First-principles data

| Compound | System | Method | Remark | Result |
|---|---|---|---|---|
| thermal ALD of Mo on Mo(110) from MoF5, then HI, then H2 | doses: 10 Pa for 2 s then 100 Pa for 10 s then 100 Pa for 10 s, with 5 s purges | a mean-field microkinetic model on optB88-vdW//rev-vdW-DF2 (worse than guessing on published processes) | this model missed its lab check; near this end, growth that counts as self-limited may still rise with the dose | highest temperature of the ALD window, scanned from 50 to 400 °C 400 °C |
| gas-phase ion-pair formation e⁻ + HfCp(NMe2)2 → HfCp(NMe2)⁺ (rearranged) + NMe2⁻ + e⁻ | - | ωB97M-V//ωB97X-D3(BJ) | not checked against measurements | thermochemical threshold at 0 K 8.95 eV |
| (Ca, Hf)-codoped w-AlN with Ca on 25% and Hf on 25% of cation sites | stress-free, one quasi-random Al24Ca12Hf12N48 cell | r²SCAN | - | longitudinal wave velocity along the c axis at constant electric displacement 6.22 km/s |
| dissociative electron attachment to gas-phase RuHF₃ yielding RuHF₂⁻ + F | - | ωB97M-V//ωB97X-D3(BJ) | not checked against measurements; a ground state's spin is unsure | thermochemical threshold at 0 K 1.17 eV |